Computed values

## TiP-type HfAs in P63/mmc, r2SCAN structure
HSE06 + Boltzmann transport with a constant relaxation time results
remark: the same calculation in r2SCAN missed its lab check on Hall coefficients for a constant mean free path
ordinary weak-field Hall coefficient at 295 K (negative if electron-like) (field along a): -21.8 ×10⁻¹⁰ m³/C
ordinary weak-field Hall coefficient at 295 K (negative if electron-like) (field along c): -9.61 ×10⁻¹⁰ m³/C
ordinary weak-field Hall coefficient at 295 K (negative if electron-like) (averaged over directions): -17.8 ×10⁻¹⁰ m³/C